Simulation summary

PBEsol on HSE06 geometries run on monoclinic HfO2, complex of carbon replacing oxygen and tungsten replacing hafnium, charge -2, spin 1, on the O site with 4 Hf at a mean 2.20 Å, about C1 symmetry, nucleus: W with 1 C at 2.04 Å and 6 O at 2.07 to 2.23 Å, part of the defect and with the most spin (remark: transition-metal guests' couplings missed their lab check; much of the isotropic part may be the PAW potential's error; the PAW potential made test molecules' isotropic parts too large; the orbital term is left out, and may be large; the isotropic part lacks core polarization) finished: isotropic ¹⁸³W hyperfine coupling a = -92.2 MHz